| Formula | Space group | System | Functional | Remark | Result |
|---|---|---|---|---|---|
| bare amorphous Al2O3 | - | aniline adsorbed, 1.11 nm² cell, gas at 10 Pa | transition-state theory on optB88-vdW//r²SCAN+rVV10 | not checked against measurements; one patch of a glass that a learned potential made | log10 of the equilibrium fractional coverage by the intact molecule, ignoring reactions (250 °C) 0.0 |
| polar orthorhombic (Pca21) ZrO2 with Co on 6.25% of the cation sites and compensating vacancies on 3.12% of the O sites | - | σ = 0, one Zr30Co2O62 SQS supercell, coherent polarization reversal with polar/spacer layer exchange | LDA | not checked against measurements | switching barrier 43.8 meV per formula unit; energy of the reversed state relative to the start, with the dopants left in place 41.2 meV per formula unit; spontaneous polarization (half the charge switched along c) 47.4 μC/cm² |
| fluorinated (111) surface of cubic bixbyite In2O3, 3.4 F atoms/nm² | - | ligand transfer F* + SiCl4 → Cl* + SiFCl3, which hands Cl to a top In atom (originally bonded to 3 O and 3 F), surface area of 1.78 nm² per cell | HSE06-D3(BJ)//r²SCAN+rVV10 | r2SCAN+rVV10 missed its lab check on barriers | activation barrier (from the adsorbed state) 0.72 eV; transition-state energy (relative to the separated reactants) 0.13 eV; reverse barrier (from the adsorbed products) 1.74 eV; overall barrier (largest rise from any state to a later one, desorption included) 0.72 eV |
| elementary step WO(CH3)F3* + * → WOF3* + CH3* on W(110) | - | - | RPBE//rev-vdW-DF2 | - | activation barrier from the adsorbed reactant 0.60 eV |
| isolated neutral Si–Sn diatomic system | - | lowest state found, positive when the dipole vector (− to +) points toward Sn | scalar-relativistic r²SCAN | - | dipole moment (0.25 Å apart) -2.17 D; dipole moment (0.3 Å apart) -0.63 D; dipole moment (0.35 Å apart) -1.33 D; dipole moment (0.4 Å apart) -1.28 D; dipole moment (0.5 Å apart) -1.52 D; dipole moment (0.6 Å apart) -0.12 D |
| HfZrO4 | Pc | C on O's site next to Mg on Hf's site, polar orthorhombic phase, Hf and Zr in alternate (001) planes, charge +2, at a 3-fold site of O, C1 symmetry, local vibrational mode: the 2nd highest of 3, mainly a stretch of O-C | PBEsol at r²SCAN's lattice | its lab check passed, but had no case like this | harmonic wavenumber 1188 cm-1 |
| reaction [Ga(C2H7NO)(H2O)4]³⁺ + C2H7NO ⇌ [Ga(C2H7NO)(C2H8NO)(OH)(H2O)2]³⁺ + H2O in aqueous solution | - | ligand, in any protonation state: ethanolamine | PBE0-D3(BJ)/SMD//B3LYP-D4 with 12 explicit outer waters | the same calculation in ωB97M-V/SMD missed its lab check; the method's mean absolute error on like measurements is 2.2 log units | log10 of the binding constant at 25 °C 4.3 |
| homogeneous gas reaction MoOF4 + BH3 → MoH(BH2O)F4 (addition route) | - | - | transition-state theory with Eckart tunneling on CCSD(T)//ωB97X-D3(BJ) | not checked against measurements; may be far slower at low pressure; its basis overbinds saddles with such heavy atoms, so the barrier is probably too low | log10 of the rate constant in cm³ molecule⁻¹ s⁻¹ (100 °C, high-pressure limit) -19.2; log10 of the rate constant in cm³ molecule⁻¹ s⁻¹ (200 °C, high-pressure limit) -17.8; log10 of the rate constant in cm³ molecule⁻¹ s⁻¹ (300 °C, high-pressure limit) -16.9; log10 of the rate constant in cm³ molecule⁻¹ s⁻¹ (400 °C, high-pressure limit) -16.3 |
| pseudomorphic iron on vanadium (110) | - | - | rev-vdW-DF2 | the same calculation in r2SCAN+rVV10 missed its lab check on wetting | energy per atom to add monolayer 1 from the unstrained bulk metal (negative if it wets) -0.13 eV; energy per atom to add monolayer 2 from the unstrained bulk metal 0.04 eV; energy per atom to add monolayer 3 from the unstrained bulk metal 0.09 eV; change in surface energy from the first monolayer, against the bulk metal -0.34 J/m²; binding energy per atom of the first monolayer against free atoms (positive if bound) 5.16 eV; energy per atom to bury the first monolayer under the substrate's top layer 0.04 eV |
| reaction HfNBr* + H* → HfN* + HBr* on Hf/N-terminated HfN(100) | - | - | harmonic transition-state theory on RPBE//rev-vdW-DF2 | the program warned about an electronic state; freeing the products takes more than this barrier; only an estimate, as no saddle converged; a reactant or product has no intact minimum | log10 of the forward rate constant in s⁻¹ (200 °C, per site at unit coverages) -18.1; log10 of the forward rate constant in s⁻¹ (300 °C, per site at unit coverages) -12.5; log10 of the forward rate constant in s⁻¹ (400 °C, per site at unit coverages) -8.6 |
| interstitial O in amorphous In-Ga oxide (In:Ga = 1:1) | - | at a site where it rests at charge 0 as a peroxide ion, with O bonded to Ga at 1.90 Å, In at 2.18 Å, In at 2.53 Å, and O bonded to In at 2.13 Å, In at 2.43 Å | r²SCAN | a learned potential made the glass; not checked against measurements, and a related check on crystals missed; one site in one model | transition level above valence band (0/-2) 0.63 eV |
| β-Si3N4(0001) with NH2 and NH coverages of 6.0 and 6.0 nm⁻² | - | band of the symmetric N-H stretch of NH2 bonded to Si (one mode per cell) at the reacting site after the step N-H* + MoF6 → N-MoF5* + HF, in-plane cell area of 1.5 nm² | r²SCAN+rVV10 | the product may have lower forms | mean length of the stretching bonds 1.012 Å; Cartesian force constant between the bond's two atoms (along the bond) 41.7 eV/Å² |
| the gas-phase dissociative ionization e⁻ + SiMe(NMe2)3 → Si(NMe2)3 + CH3⁺ + 2 e⁻ | - | - | B2GP-PLYP-D3(BJ)//ωB97X-D3(BJ) | not checked against measurements | thermochemical threshold energy at 0 K 13.63 eV |
| O-terminated TiN(111) (1 ML of O on the sites of the next N layer, with H on one third of the O atoms) | - | surface O atom (bonded to 3 Ti; 0.1 Å below the adsorbate-free surface's top heavy atom) beside reacted NH2 (turned into NH3 (with H from the slab, with no bond to the surface)), adsorbate coverage of 1.08 per nm² | r²SCAN+rVV10 | an idealized termination; other products may be lower | shortest bond length O-Ti 1.96 Å; longest bond length O-Ti 1.97 Å |
| non-crystalline In–Ga–Zn oxide with [In]:[Ga]:[Zn] = 3:1:1 | - | O atom (bonded to 2 Ga and 1 Zn; to 1 In, 2 Ga and 1 Zn without the defect; 3.78 Å from the defect) at interstitial H (charge +1; as a hydroxyl; nearest metals In at 2.6 Å, In at 2.7 Å, In at 2.8 Å, Ga at 2.8 Å and In at 3.0 Å) | r²SCAN | such values missed their lab check; a learned potential made the glass | quadrupole coupling C_Q of ¹⁷O 4.85 MHz; field-gradient asymmetry η 0.28 |
| the aqueous oxidation of the Si-Si bond of SiH(SiH3)F-SiH3 (a cluster model of silicon) by HO2⁻ | - | 3 further explicit waters, etchant at 1 mol/L, multistep oxidation | ωB97M-V/C-PCM//B3LYP-D4 | this method missed its lab check; the change with temperature is unreliable; rough, as its top isn't a saddle | log10 of the Eyring rate per bond in s⁻¹ (80 °C, 1 mol/L of etchant) 6.3 |